compound  case  functional  remark  surface-normal component of the infrared intensity per cell [km/mol]
H-terminated Si(100)-(2×1) (one H per dimer atom)  band of the antisymmetric deformation of CH3 bonded to N (mixed with the antisymmetric deformation of CH3 bonded to C; 6 modes per cell) at the reacting site after the step Si-H* + Hf(NEtMe)4 → Si-Hf(NEtMe)3* + HNEtMe, 1.2 nm² supercell  r2SCAN+rVV10  not checked against measurements; this method's intensities are noisy on Si and Ge, and weak ones by twofold or more; the product may have lower forms  17
a-SiO2 terminated by OH at an areal density of 4.1 nm⁻²  band of the O-H stretch of OH bonded to Si (one mode per cell) at the reacting site after the step O-H* + O-SiMe2(NMe2)* → (O)2SiMe2* + HNMe2 (earlier: SiMe2(NMe2)2 binds at O-H and loses NMe2 as HNMe2), 1.5 nm² supercell  rev-vdW-DF2  not checked against measurements; one small patch, and a learned potential made the glass; the product may have lower forms  34